Calculated properties

| formula | case | theory | remark | result |
|---|---|---|---|---|
| OH-terminated α-cristobalite SiO₂(101) with 4.9 OH nm⁻² as single silanols | reaction Ga-O-H* + SiH3(NiPr2) → Ga-O-SiH3* + HNiPr2 (next cycle's ligand exchange; following O-H* + GaMe3 → O-GaMe2* + CH4 and then O-GaMe2* + H2O → O-GaMe(OH)* + CH4 and then O-GaMe(OH)* + H2O → O-Ga(OH)2* + CH4; the grafted Ga is bonded to one O and one OH of the surface), slab area 1.63 nm² per cell | rev-vdW-DF2//r2SCAN+rVV10 | r2SCAN+rVV10 missed its lab check on barriers; a barrierless path may exist; the reference surface relaxed to a lower form; the starting fragment isn't quite the equation's | activation barrier (from an intermediate) 0.79 eV; transition-state energy (relative to the separated reactants) -0.23 eV; reverse barrier (from the adsorbed products) 0.66 eV; overall barrier (largest rise from any state to a later one, desorption included) 0.79 eV |
| m-HfO₂(-111) surface with mixed hydroxylation, 2.3 bridging and 2.3 terminal OH per nm² | reaction O-H* + ZrCl4 → O-ZrCl3* + HCl (first ligand exchange), periodic surface cell, 1.31 nm² | r2SCAN+rVV10 | this method missed its lab check on barriers; a lower path may exist; other bonds change too | activation barrier (from the adsorbed state) 1.15 eV; overall barrier (largest rise from any state to a later one, desorption included) 1.26 eV |
| Al₂O₃ (amorphous, clean surface) | etch step *AlCl + HCl(g) → *AlCl-Cl + H (on 1 Cl) (HCl splitting its H-Cl bond; once the site has reacted with 1 HCl), one Al whose initial neighbour distances are O 1.71, O 1.79, O 1.82, Cl 2.11 Å, in a 1.11 nm² cell | rev-vdW-DF2//r2SCAN+rVV10 | not checked against measurements; a lower path may exist; one patch of a glass that a learned potential made | activation barrier (from the adsorbed state) 0.88 eV; transition-state energy (relative to the separated reactants) 0.31 eV |
| bare anatase TiO₂ (001) slab | etch step (*Cl)2(*O)TiCl2 → the surface without it + TiCl4(g) (TiCl4 leaving; once the site has reacted with 4 HCl), 1.28 nm^2 surface supercell | rev-vdW-DF2//r2SCAN+rVV10 | not checked against measurements; it's only for a move to another site; the saddle may be that of another motion; the surface is metastable, as it has a lower form | activation barrier 1.06 eV; reverse barrier (from the adsorbed products) 0.13 eV |
| H/Ge(001)-(2×1), H-covered everywhere but the reaction site | reaction F* + H* → HF(g) (recombinative desorption) at facing atoms of two dimer rows (Ge-F and Ge-H), periodic surface cell, 2.56 nm² | HSE06-D3(BJ)//r2SCAN+rVV10 | r2SCAN+rVV10 missed its lab check on barriers; a state with two lone dangling bonds may have a lower, spin-polarized form | activation barrier 2.26 eV; reverse barrier (from the adsorbed products) 0.58 eV; overall barrier (largest rise from any state to a later one, desorption included) 2.26 eV |
| LaCl₃ surface with (10-10) orientation | ligand transfer Cl* + Hhfac → hfac* + HCl, which hands hfac to a top La atom (originally bonded to 8 Cl), 1.96 nm^2 surface supercell | HSE06-D3(BJ)//r2SCAN+rVV10 | r2SCAN+rVV10 missed its lab check on barriers | activation barrier (from the adsorbed state) 0.61 eV; transition-state energy (relative to the separated reactants) -0.30 eV; reverse barrier (from the adsorbed products) 0.12 eV; overall barrier (largest rise from any state to a later one, desorption included) 0.77 eV |
| bare TiN(100) | etch step *NH2 + *NH → *N + NH3(g) (NH3 forming from NH2 and a neighbouring NH; once the site has reacted with 3 HF), 1.16 nm² cell | rev-vdW-DF2//r2SCAN+rVV10 | not checked against measurements; a higher saddle may lie on the way; the initial surface may have a lower form; the reference surface relaxed to a lower form; the saddle covers only a later part of the step | activation barrier 0.79 eV |
| clean InSb (110) | reaction Ga(CH3)3(g) → Ga(CH3)2* + CH3* (dissociative adsorption; Ga(CH3)2 goes to the Sb atom and CH3 to the In atom) at two bonded surface atoms (bare In and bare Sb), periodic surface cell, 1.80 nm² | r2SCAN+rVV10 | this method missed its lab check on barriers | activation barrier (from the adsorbed state) 0.27 eV; transition-state energy (relative to the separated reactants) -0.42 eV; reverse barrier 0.49 eV; overall barrier (largest rise from any state to a later one) 0.27 eV |
| 4H-SiC(0001):H (1 H per top Si) | etch step (*C)3Si• + CHF3(g) → (*C)3SiF + CHF2(g) (the dangling bond taking F from CHF3), supercell cross-section 0.98 nm² | HSE06-D3(BJ)//r2SCAN+rVV10 | this method missed its lab check on barriers; on the hexagonally stacked one of this polytype's two terraces; semilocal DFT tends to lower or remove radicals' barriers | activation barrier (from the adsorbed state) 1.19 eV; transition-state energy (relative to the separated reactants) 1.05 eV; reverse barrier (from the adsorbed products) 2.29 eV; overall barrier (largest rise from any state to a later one, desorption included) 1.19 eV |
| AlN(10-10), with one NH2 on each top Al and one H on each top N | reaction N-H* + N-Ti(NH2)3* → (N)2Ti(NH2)2* + NH3 (condensation; following N-H* + TiCl4 → N-TiCl3* + HCl and then N-TiCl3* + NH3 → N-TiCl2(NH2)* + HCl and then N-TiCl2(NH2)* + NH3 → N-TiCl(NH2)2* + HCl and then N-TiCl(NH2)2* + NH3 → N-Ti(NH2)3* + HCl; the grafted Ti is bonded to one NH and one NH2 of the surface), 0.93 nm² cell | r2SCAN+rVV10 | not checked against measurements | activation barrier 0.37 eV; reverse barrier (from the adsorbed products) 0.50 eV |
| a-GeSe₂ | reaction Se-Se + H2S → Se-SH + H-Se of one molecule with one Se-Se bond, for the bond that gave the lowest TS in the search | PBE0-D3(BJ) on r2SCAN+rVV10 geometries | barely checked against measurements; a learned potential made the glass; probably about 0.2 eV too low, to judge by coupled cluster on molecules; a higher saddle may lie on the way | activation barrier (from the molecule's lowest state beside the bond) 1.31 eV |
| hydroxylated rutile SnO2(110), with 4.7 terminal OH and 4.7 bridging OH per nm² | etch step *Sn + *OH + HCl(g) + H2O(g) → *Sn-Cl + H2O(g) + H2O(g) (HCl turning OH into H2O, with H2O as the proton's relay), supercell cross-section 1.29 nm² | RPBE//r2SCAN+rVV10 | not checked against measurements; a barrierless path may exist; may be too low, as electrons may enter the slab's coarsely sampled conduction band; sensitive to the slab's thickness | activation barrier (from the adsorbed state) 0.88 eV |
| β-Si3N4(0001) with 6.0 OH and 6.0 NH per nm² | etch step (*N)2(*NH)SiF + HF(g) → (*N)2SiF2···*NH2 (HF adding across the Si-N back bond (to *NH), with a neighbouring group of the surface as the proton's relay), 1.50 nm² cell | RPBE//r2SCAN+rVV10 | r2SCAN+rVV10 missed its lab check on barriers; the surface is metastable, as it has a lower form | activation barrier (from the adsorbed state) 1.42 eV |
| Si₀.₅Ge₀.₅(100), OH-terminated Si and H-terminated Ge in each dimer, on alternate sides of the row | etch step (*Ge)(*GeH)(*Si)Si(OH) + HF(g) + HF(g) → (*Ge)(*GeH)(*Si)SiF + HF(g) + H2O(g) (HF replacing OH, with a second HF as the proton's relay), site with one Si atom initially bonded to one O (1.66 Å), one Si (2.37 Å) and two Ge (2.39, 2.46 Å), 1.22 nm² surface cell | ωB97M-V//r2SCAN+rVV10 with a CCSD(T) cluster correction | r2SCAN+rVV10 missed its lab check on barriers; one random arrangement of the alloy | activation barrier (from the adsorbed state) 0.89 eV; transition-state energy (relative to the separated reactants) -0.10 eV; reverse barrier (from the adsorbed products) 1.07 eV; overall barrier (largest rise from any state to a later one, desorption included) 0.89 eV |
| LaF₃ surface with (0001) orientation | ligand transfer F* + CF3COOH → CF3COO* + HF, which hands CF3COO to a top La atom (originally bonded to 9 F), 1.33 nm^2 surface supercell | ωB97M-V//r2SCAN+rVV10 | r2SCAN+rVV10 missed its lab check on barriers; a lower path may exist; the barrier may be largely the molecule's release from another site; the saddle covers only part of the step; the saddle may be that of another motion | activation barrier (from the adsorbed state) 0.52 eV; transition-state energy (relative to the separated reactants) -0.57 eV; reverse barrier (from the adsorbed products) 0.41 eV; overall barrier (largest rise from any state to a later one, desorption included) 0.76 eV |
| GaN(10-10), with one NH2 on each top Ga and one H on each top N | reaction NH2* + MeOH → OMe* + NH3 (surface group's replacement), 0.99 nm² cell | HSE06-D3(BJ)//r2SCAN+rVV10 | not checked against measurements | activation barrier (from the adsorbed state) 1.04 eV; transition-state energy (relative to the separated reactants) 0.40 eV; reverse barrier (from the adsorbed products) 1.04 eV |
| bare tetragonal SrTiO3(001), SrO-ended | etch step PF3(g) → F (on 3 Sr and 1 Ti) + PF2 (on 1 O and 2 Sr), with the surface's Ti-O, Sr-O and Sr-O parted (PF3 breaking its P-F bond), 1.21 nm² cell | rev-vdW-DF2//r2SCAN+rVV10 | not checked against measurements; the path starts from an adduct; the saddle covers only a later part of the step; the saddle may be that of another motion | activation barrier (from the start of the path) 0.04 eV; transition-state energy (relative to the separated reactants) -2.60 eV; overall barrier (largest rise from any state to a later one) 0.04 eV |
| slab of Si(110) whose top-layer atoms are each capped with one H | etch step (*Si)(*SiH)2SiCl + HF(g) → (*Si)(*SiH)SiClF + *SiH2 (HF breaking the Si-Si chain bond), supercell cross-section 1.25 nm² | rev-vdW-DF2//r2SCAN+rVV10 | r2SCAN+rVV10 missed its lab check on barriers | activation barrier (from the adsorbed state) 2.02 eV; transition-state energy (relative to the separated reactants) 1.80 eV; reverse barrier 1.52 eV |
| a-GeSe | reaction Ge-Ge + H2S → Ge-SH + H-Ge of one molecule with one Ge-Ge bond, local geometry of one site picked for a low-lying saddle point: 2.6 Å bond from the attacked Ge (bound to 2 Se, 1 Ge) to the leaving Ge (bound to 2 Se, 2 Ge, angles to the bond 103°, 110° and 127°) | rev-vdW-DF2 on r2SCAN+rVV10 geometries | barely checked against measurements; a learned potential made the glass; other bonds change too; probably about 0.2 eV too low, to judge by coupled cluster on molecules | activation barrier (from the molecule's lowest state beside the bond) 0.52 eV |
| RuO₂ (110) surface, no adsorbates | etch step *OH + *OH → *O + H2O(g) (H2O forming from OH and a neighbouring OH; once the site has reacted with 2 HF), 1.18 nm^2 surface supercell | r2SCAN+rVV10 | not checked against measurements; r2SCAN+rVV10's magnetism here may be an artefact; the initial surface may have a lower form | activation barrier 2.24 eV |
| ZnF₂ surface with (110) orientation | ligand transfer F* + SnCl4 → Cl* + SnFCl3, which hands Cl to a top Zn atom (originally bonded to 5 F), 1.65 nm^2 surface supercell | RPBE//r2SCAN+rVV10 | r2SCAN+rVV10 missed its lab check on barriers; a higher saddle may lie on the way | activation barrier (from the adsorbed state) 0.11 eV; transition-state energy (relative to the separated reactants) 0.54 eV; reverse barrier (from the adsorbed products) 0.01 eV |
| hexagonal La₂O₃(0001) with no adsorbed species | ligand transfer O* + SF4 → O-SF3* + F*, which hands F to a top La atom (originally bonded to 6 O), 1.20 nm^2 surface supercell | r2SCAN+rVV10 | not checked against measurements | activation barrier (from the adsorbed state) 0.01 eV; transition-state energy (relative to the separated reactants) -1.48 eV; reverse barrier 0.40 eV |
| bare monoclinic ZrO2(-111) | ligand transfer O* + PCl3 → O-PCl2* + Cl*, which hands Cl to a top Zr atom (originally bonded to 6 O), 1.33 nm² cell | RPBE//r2SCAN+rVV10 | not checked against measurements; a higher saddle may lie on the way; a lower path may exist; other bonds change too; the saddle may be that of another motion | activation barrier (from an intermediate) 1.25 eV; transition-state energy (relative to the separated reactants) 1.32 eV; reverse barrier (from an intermediate) 2.42 eV; overall barrier (largest rise from any state to a later one) 1.32 eV |
| otherwise H-covered diamond(001)-2×1 | reaction H(g) + F* → HF(g) (abstraction by a radical) at a surface C atom, a neighbouring C bears H, 1.01 nm² cell | ωB97M-V//r2SCAN+rVV10 | r2SCAN+rVV10 missed its lab check on barriers | activation barrier (from the adsorbed state) 1.18 eV; transition-state energy (relative to the separated reactants) 1.22 eV; reverse barrier (from the adsorbed products) 2.20 eV; overall barrier (largest rise from any state to a later one, desorption included) 1.22 eV |